## orthorhombic NbRuP (niobium ruthenium phosphide) (No. 62), (210) facet, P termination above Nb
r2SCAN meta-GGA results
vertical relaxation of surface phosphorus (negative towards the centre of the slab): -0.03 angstrom

## orthorhombic Y2W3O12 (Pbcn), self-trapped hole
r2SCAN meta-GGA results
polaron self-trapping energy: 0.67 eV
level energy relative to the VBM (E − E_VBM): 1.63 eV
energy cost of the lattice distortion: 0.96 eV
hopping energy barrier E_hop: 0.26 eV

## tetragonal GaSr2SbO6 (No. 87), neutral missing Ga atom (V_Ga), Ga-rich
r2SCAN meta-GGA results
defect formation enthalpy ΔH_f: 9.56 eV

## tetragonal Ba2CaWO6 (barium calcium tungstate) (No. 87), (101) facet, half a plane of Ca termination above BaO, from the bulk band edges
HSE06 hybrid DFT results
electron affinity: -0.21 eV

## YNb0.35Ta0.65O4 (No. 15), statistically disordered mixed crystal
HSE06 hybrid DFT results
computed E_g (with SOC): 5.34 eV
computed E_g^dir: 5.62 eV
computed band gap bowing parameter: 1.06 eV

## BeCdGe2P4 (I-4), Ge on Be's site
r2SCAN with HSE06 band edges results
remark: further charges may be stable
no. of unpaired e⁻ (charge +2): 0.00
no. of unpaired e⁻ (charge +1): 1
no. of unpaired e⁻ (charge 0): 0.00

## (210)-oriented rock salt lead(II) telluride surface, half a plane of PbTe termination above PbTe
r2SCAN+rVV10 results
vertical relaxation of surface tellurium (negative towards the centre of the slab): 0.02 angstrom
vertical relaxation of surface lead (negative towards the centre of the slab): -0.20 angstrom

## cubic La2O3 (Ia-3), neutral O vacancy, O-rich
r2SCAN meta-GGA results
defect formation enthalpy ΔH_f: 6.90 eV

## monoclinic ZrO2 (P21/c), interstitial Mg
r2SCAN with HSE06 band edges results
remark: further charges may be stable
emission linewidth at room temperature for hole capture by the +1 charge state: 0.61 eV

## orthorhombic YMgAlSe4 (yttrium magnesium aluminum selenide) (No. 74), interstitial H (H_i), in the growth that favours it most
r2SCAN+rVV10 with HSE06 band edges results
formation energy (E_F = E_g/2): 0.92 eV

## BaAgTeF (P4/nmm), Te on F's site
HSE06 hybrid DFT results
trap level E_t − E_v (+/0): 0.48 eV
trap depth E_c − E_t (+/0): 2.04 eV
trap level E_t − E_v (0/−): 0.82 eV
trap depth E_c − E_t (0/−): 1.70 eV

## orthorhombic Ca5Sn2As6 (calcium tin arsenide) (No. 55), Li-on-Ca substitution (Li_Ca), site 4g at 0.12 0.24 0
DD-RSH-CAM results
trap level E_t − E_v (0/−): 0.01 eV
trap depth E_c − E_t (0/−): 0.82 eV

## (010)-oriented monoclinic CoCa2SbO6 surface (No. 14), 2 O termination above Ca, from the bulk band edges
HSE06 hybrid DFT results
E_vac − E_VBM: 7.51 eV

## GaTe0.636S0.364 (No. 194), statistically disordered mixed crystal
HSE06 hybrid DFT results
computed E_g (with SOC): 1.46 eV
computed E_g^dir: 1.70 eV
computed band gap bowing parameter: -0.43 eV

## orthorhombic BaGe2O5 (barium digermanate) (No. 64), Sb-on-Ge substitution (Sb_Ge), site 8f at 0 0.17 0.82
DD-RSH-CAM results
remark: further charges may be stable
trap level E_t − E_v (+/−): 5.14 eV
trap depth E_c − E_t (+/−): 0.37 eV

## tetragonal lead tellurite, Te-on-Pb antisite (Te_Pb), in the growth that favours it most
r2SCAN with HSE06 band edges results
defect formation energy at the valence band maximum (q = +2): -2.90 eV
defect formation energy at the valence band maximum (q = +1): -0.38 eV
defect formation energy at the valence band maximum (q = 0): 2.13 eV
defect formation energy at the valence band maximum (q = -1): 5.06 eV
defect formation energy at the valence band maximum (q = -2): 7.51 eV

## Dy2Al3Si2 (C2/m), (001) surface, ending in half a plane of Al over Al and Dy
r2SCAN meta-GGA results
γ_surf: 1.20 J/m^2

## (100)-oriented Cu3Au-type InZr3 surface, ZrIn termination above 2 Zr and, on the other side, 2 Zr termination above ZrIn
r2SCAN meta-GGA results
mean surface excess energy per unit area: 1.71 J/m^2
half the trace of the mean surface stress tensor (tensile positive): 2.2 N/m

## monoclinic CaLaAgTe3 (calcium lanthanum silver telluride) (No. 11), interstitial H (H_i)
r2SCAN+rVV10 with HSE06 band edges results
remark: further charges may be stable
ZPL energy for hole capture by the -1 charge state: 0.71 eV
relaxation energy for hole capture in charge state -1: 0.43 eV
mean phonon energy ħω for hole capture at q = -1: 34 meV
classical barrier ΔE_b for non-radiative hole capture in the -1 charge state: 0.05 eV

## Cu2Cd0.917Zn0.083GeSe4 (No. 121), statistically disordered mixed crystal
r2SCAN meta-GGA results
average cadmium–selenium nearest-neighbour (NN) separation: 2.66 angstrom
average zinc–selenium nearest-neighbour (NN) separation: 2.50 angstrom

## K2(OH)Br (P21/m), (100) surface, ending in O over 2 K, from the bulk band edges
HSE06 hybrid DFT results
E_vac − E_VBM: 5.65 eV

## monoclinic LuBiO3 (lutetium bismuth oxide) (No. 15), interstitial H (H_i)
r2SCAN with HSE06 band edges results
trap level E_t − E_v (+/−): 3.09 eV
trap depth E_c − E_t (+/−): 1.01 eV

## Cs2CrH4F10 (P21/c), (011) surface, ending in HF (out of CsH2F) over HF2, CsH (out of CsH2F) and F, from the bulk band edges
HSE06 hybrid DFT results
E_vac − E_VBM: 9.51 eV

## La2NCl3 (Ibam), (011) surface, ending in La over Cl
r2SCAN meta-GGA results
vertical relaxation of surface lanthanum (negative towards the centre of the slab): -0.51 angstrom